Simulation summary

formula; case; theory; lowest Wiberg bond order from La to the ligand's O; highest Wiberg bond order from La to the ligand's O; lowest Wiberg bond order from La to water; highest Wiberg bond order from La to water
[La(H3SiO4)2(H2O)6]⁺(aq); "square antiprismatic, singlet, ligand bound by 2 O, protonated at O ×6; ligand, in any protonation state: silicate"; ωB97M-V/SMD//B3LYP-D4 with no outer waters; 0.41; 0.48; 0.22; 0.25